Simulation summary

Crystal & Space group & Theory & High-frequency dielectric constant ε$_{∞}$ used in the AMSET calculation \\
\hline
AgCd$_{2}$InS$_{4}$ & Cm & perturbation theory (r²SCAN) & 6.1 \\